Simulation summary

[r2SCAN+DMFT at 300 K with a fixed double counting, paramagnetic, with an assumed rate for phonons] CuNi2O4 (space group Fd-3m), double counting: fixed, bands: r2scan, kelvin: 300: electrical resistivity ρ of the paramagnetic phase at 300 K from DMFT = 109 μΩ-cm